compound; symmetry; system; theory; result
cadmium tin arsenide (CdSn₂As₂); R3̄m, #166; +4.5% shear strain between [11-20] and [1-100]; TM; density of states within about 0.2 eV of the Fermi energy 0.288 states/eV per atom
SrNiAuCd; R3m; +1.5% biaxial strain in the (11-20) plane; TASK; "density of states within about 0.2 eV of the Fermi energy 0.371 states/eV per atom; mean Fermi velocity ⟨v_F⟩ 6.095 10⁵ m/s"
Ag-Cu-Al compound AgCuAl; P6̄m2, #187; -; HSE06 hybrid DFT; "density of states within about 0.2 eV of the Fermi energy 0.178 states/eV per atom; mean Fermi velocity ⟨v_F⟩ 12.66 10⁵ m/s; arithmetic mean of the Voigt and Reuss shear moduli 48.92 GPa; E_VRH 127.1 GPa; elastic tensor component C11 192.8 GPa; elastic tensor component C12 77.60 GPa"
Ir-Cu compound IrCu; P4/nmm, #129; -; r2SCAN meta-GGA; "density of states within about 0.2 eV of the Fermi energy 0.648 states/eV per atom; mean Fermi velocity ⟨v_F⟩ 3.520 10⁵ m/s; arithmetic mean of the Voigt and Reuss shear moduli 111.1 GPa; E_VRH 288.3 GPa; elastic tensor component C11 421.2 GPa; elastic tensor component C12 164.4 GPa"
Ta-Cr compound Ta₄Cr; R3̄m, #166; -; vdW-DF3-opt1; density of states within about 0.2 eV of the Fermi energy 1.145 states/eV per atom
MgYNi4; F-43m; -; HSEsol; density of states within about 0.2 eV of the Fermi energy 0.439 states/eV per atom
Ga₃NPSb; P3m1, #156; +1.5% shear strain between [0001] and [11-20]; MGGAC; density of states within about 0.2 eV of the Fermi energy 0.130 states/eV per atom
Cu2Ag; P4/nmm; on the lattice of Cu2Sn; HSE06 hybrid DFT; density of states within about 0.2 eV of the Fermi energy 0.221 states/eV per atom
Ni-Au-Pb compound Ni₂AuPb; Fm3̄m, #225; -; DFT-LDA; "density of states within about 0.2 eV of the Fermi energy 0.568 states/eV per atom; mean Fermi velocity ⟨v_F⟩ 6.134 10⁵ m/s; arithmetic mean of the Voigt and Reuss shear moduli 33.01 GPa; E_VRH 93.04 GPa; elastic tensor component C11 187.7 GPa; elastic tensor component C12 162.7 GPa"
titanium iridium boride (Ti₂IrB₂); P4/mbm, #127; -; GGA-PBEsol; "density of states within about 0.2 eV of the Fermi energy 0.439 states/eV per atom; arithmetic mean of the Voigt and Reuss shear moduli 194.3 GPa; E_VRH 468.0 GPa; elastic tensor component C11 579.8 GPa; elastic tensor component C12 102.5 GPa; elastic tensor component C13 156.5 GPa"
infinite-layer SrCuO2; P4/mmm; +2.25% uniaxial strain along [100]; WC; "density of states within about 0.2 eV of the Fermi energy 0.182 states/eV per atom; mean Fermi velocity ⟨v_F⟩ 6.696 10⁵ m/s"
Zr-V-Cu compound ZrVCu; Imma, #74; on the lattice of ZrVIr; BEEF-vdW; "density of states within about 0.2 eV of the Fermi energy 1.529 states/eV per atom; spin polarization around the Fermi energy -4.52 %; largest local magnetic moment (spin contribution) 0.466 μ_B"
Sr2Ag; Pnnm; at 1 GPa; r²SCAN+SOC; density of states within about 0.2 eV of the Fermi energy 0.685 states/eV per atom
Co-Cu-Pd compound CoCuPd₈; Cmmm, #65; at 6 GPa; DFT-LDA; "density of states within about 0.2 eV of the Fermi energy 1.656 states/eV per atom; spin polarization around the Fermi energy -32.96 %; largest local magnetic moment (spin contribution) 1.991 μ_B"
A15 Ta₃Sn; -; -3.6% biaxial strain in the (001) plane, other dimensions held; vdW-DF3-opt1; "density of states within about 0.2 eV of the Fermi energy 1.093 states/eV per atom; ΔE vs. the undeformed cell 70.86 meV atom⁻¹; direction-averaged in-plane stress σ_ip (positive for tension) -19.12 GPa"
Cu3Au-type ZrPt₃; -; -0.75% biaxial strain in the (001) plane; HSE06 hybrid DFT; "density of states within about 0.2 eV of the Fermi energy 0.101 states/eV per atom; ΔE vs. the undeformed cell 2.099 meV atom⁻¹; direction-averaged in-plane stress σ_ip (positive for tension) -2.830 GPa"